First-principles data

We ran r2SCAN on BaPt2O4 (I41/a) and found that its ρ_calc is 9.50 g/cc, its E_coh is 4.92 eV per atom and its DOS at the Fermi level is 0.484 per eV per atom.
We ran r2SCAN on Na2MnReO6 (P-1) and found that its ΔHf is -1.94 eV per atom.
We ran r2SCAN+U+rVV10 on orthorhombic thallium iron oxide (TlFeO₂) (No. 46) and found that its total magnetic moment per atom is 0.00 μB/atom.
When LaGaAlH (I41md) is calculated with r2SCAN, the volume per atom is 17.9 Å³ per atom.